| compound | symmetry | case | functional | remark | result |
|---|---|---|---|---|---|
| Mo dissolved interstitially in amorphous silicon nitride SiN:H with 20% H | - | q = +1, ensemble mean over amorphous models, lowest-energy site in each | r2SCAN | the glass is a bond-switching model | net spin moment 2.5 μB |
| AlInSeTe2 monolayer (α-In2Se3 type, Te-Al-Se-In-Te bottom to top) | - | polar AbBaC stacking held at the lattice of the polar form, whose tetrahedral metal is at the bottom | r2SCAN+rVV10 | not checked against measurements | energy relative to the polar form 10.37 meV per 5-atom cell |
| CH3CCHC(CH2)O* on Al/Cu-terminated η2-CuAl(001), Miller indices in the b < c < a setting | - | - | r2SCAN+rVV10//rev-vdW-DF2 | the same calculation in rev-vdW-DF2 missed its lab check | formation energy (against CH4(g), H2O(g) and H2(g)) 4.49 eV |
| Si | Fd-3m | interstitial K at the 90° Shockley partial, Burgers vector 1/6⟨112⟩, line along ⟨110⟩, glide plane (111), core structure: glide set, with the single-period reconstruction, one defect per 15.4 Å of line | HSE06 on r2SCAN geometries | the same calculation in r2SCAN missed its lab check; the clean core has a lower form, which was corrected for | binding energy to the dislocation (positive if they attract, Fermi level 0.1 eV above the valence band) 2.83 eV; binding energy to the dislocation (positive if they attract, Fermi level 0.98 eV above the valence band) 2.61 eV |
| free-standing (111) slab of monoclinic (P21/c) ZrO2 with 6 cation layers | - | unpassivated slab, 1 Ti in place of Zr per 49 Å² in-plane cell, dopants in the surface cation plane | PBEsol on r2SCAN+rVV10 geometries | not checked against measurements | solution energy (taking up rutile TiO2 and giving off monoclinic ZrO2) -0.032 eV per Ti; change on doping in the vacuum-level step (face near the dopants minus far face) 0.28 eV |
| clean (111) surface of rhodium | - | band of the up-and-down vibration of H bonded to three Rh (one mode per cell) at the reacting site before the step Et* + H* → C2H6 (earlier: C2H6 dissociates at a bond to H), computational cell 1.0 nm² in area | r2SCAN+rVV10 | such values missed their lab check in r2SCAN+rVV10 | harmonic wavenumber 1139 cm-1; harmonic wavenumber with D in place of H 807 cm-1 |
| (111) face of bare iridium | - | ordered monolayer of the amine C10H6F17N (R-NH2 → RNH2*, R = 1H,1H,2H,2H-perfluorodecyl), 1-molecule cell, 2.24 molecules/nm² | BEEF-vdW on rev-vdW-DF2 geometries | this kind of calculation missed its lab check; such changes were mostly too negative | change in work function on coating -1.29 eV |
| aqueous cleavage of the Hf-O bond of Hf(OH)3-OY(OH)2(H2O) (a cluster model of doped or mixed HfO2) by acid hydrolysis with H3O⁺ | - | with 3 extra water molecules treated explicitly, 1 mol L⁻¹ etchant, via hydrolysis | ωB97M-V/SMD//B3LYP-D4 | this method missed its lab check; the metal has fewer neighbors than in many solids, so may react far more easily than its film; the metal may hold too few waters; ωB97M-V's barriers on metals are below measured ones; forms with a further bridge, which can be much lower, were left out | Gibbs energy barrier at 25 °C (largest rise from the reactants or any minimum reached first) 53.1 kJ/mol; log10 of the Eyring rate per bond in s⁻¹ (25 °C, 1 mol/L of etchant) 3.5 |